First-principles data

Task: estimate the r2SCAN+rVV10 result for VO(OiPr)3 adsorbed on α-cristobalite SiO2(101) with 4.9 single silanols per nm² (coverage 0.61 per nm², intact).
Answer: d_min(H···O) for O-H···O hydrogen bonds donated by the surface 1.77 Å, largest C-O bond length change upon adsorption 0.023 Å and largest V-O bond length change upon adsorption 0.014 Å